Si3Ge2Sn (No. 44)
functional: DFT-r2SCAN
remark: doubtful: the gap is so narrow that the bands may be inverted
CBM effective mass: 0.16 m_0

ordered In0.5Ga0.5AlS3 (No. 8)
functional: vdW-DF-cx
remark: doubtful
CBM effective mass: 0.58 m_0

ordered Cd0.75Zn0.25Te0.5Se0.5 (No. 6), -2.25% (001) biaxial strain, out-of-plane dimension fixed
functional: PBE+D4
CBM effective mass: 0.07 m_0

AlTaO4 (No. 65)
functional: DFT-PBE
CBM effective mass: 0.84 m_0

MgLa2O4 (No. 139)
functional: r2SCAN+D4
CBM effective mass: 0.55 m_0

YGa3Al2N6 (No. 8)
functional: PBE+D2
CBM effective mass: 0.21 m_0

ordered ZnSe0.25S0.75 (No. 215)
functional: PBEsol+D3(BJ)
CBM effective mass: 0.15 m_0

ordered Zr0.5Ti0.5O2 (No. 47), +2% axial strain in the [001] direction
functional: DFT-PBE
remark: doubtful
CBM effective mass: 1.11 m_0